tetragonal Ti₃NbCo₈ intermetallic [P4̄m2, no. 115] / GGA-PBEsol / lattice parameter along the a axis 4.656 angstrom / c-axis lattice parameter 6.586 angstrom / crystallographic density Dx 8.232 g/cc / ⟨dNN⟩ 2.452 angstrom / mean Nb–neighbor distance (16 nearest neighbors) 2.767 angstrom
monoclinic zirconium titanium chloride ZrTiCl₈ [P2, no. 3] / r²SCAN (remark: doubtful) / electron band mass 5.77 m_e
orthorhombic lithium carbide LiC [Immm, no. 71], substitutional B on the C site (B_C), sublattice concentration 1/16 / HSE06@PBE / calculated electronic gap between occupied and empty levels 2.026 eV / total spin magnetic moment of the cell 1 μ_B / maximum spin magnetic moment on a single atom 0.136 μ_B
hexagonal CuTiSn intermetallic [P6₃mc, no. 186], (101̄0)-oriented surface, 7.7 Å thick film / GGA-PBE / electronic density of states near the Fermi level (within about 0.2 eV) 0.907 states/eV per atom
tetragonal magnesium zinc oxide MgZnO₂ [P4/mmm, no. 123], (110)-oriented surface, 4.2 Å thick film / HSE06@PBE / calculated VBM–CBM gap 2.92 eV; vs measured: Mg0.5Zn0.5O (alloy): band gap = 4.5 eV (film)
orthorhombic titanium niobium germanide TiNbGe₂ [Cmmm, no. 65], (010)-oriented surface, 7.0 Å thick film / GGA-PBE / electronic density of states near the Fermi level (within about 0.2 eV) 0.763 states/eV per atom
tetragonal BaAl₄ intermetallic [I4/mmm, no. 139], (100)-oriented surface, 4.6 Å thick film / GGA-PBEsol / workfunction 2.99 eV
YNaOS [P3m1], (11-20) surface, 6.4 Å film / LDA / electron affinity χ 2.43 eV